copper germanide (Cu3Ge) (I4/mmm, No. 139) | DFT-r2SCAN | volume-normalised absorption cross-section of a small spherical particle in water over 400–700 nm: 22 μm²/μm³ | volume-normalised absorption cross-section of a small spherical particle in water over 700–1350 nm: 2.7 μm²/μm³
CaSc3 (P-6m2, No. 187) | DFT-r2SCAN | volume-normalised absorption cross-section of a small spherical particle in water over 400–700 nm: 24 μm²/μm³ | volume-normalised absorption cross-section of a small spherical particle in water over 700–1350 nm: 5.7 μm²/μm³